tetragonal Cr1 Ni6 Sb1 (space group P4/mmm), uniaxial strain ∥ [110]: +0.8% by GGA-PBEsol → DOS near EF (about ±0.2 eV) 1.021 states/eV per atom, spin polarization around the Fermi energy 52.20 %, max. atomic spin moment ms 1.961 Bohr magnetons, strain energy 0.564 meV per atom, σ (uniaxial, tension positive) 1.836 GPa
orthorhombic Cu2 Nb1 Sn4 Zr1 (space group Cmm2), Cmm2 site ordering by GGA-PBEsol → DOS near EF (about ±0.4 eV) 0.335 states/eV per atom, highest phonon frequency at q = 0 for the cell used in the calculation 224.4 cm-1, energy per atom referenced to the P4mm atomic arrangement -0.381 meV per atom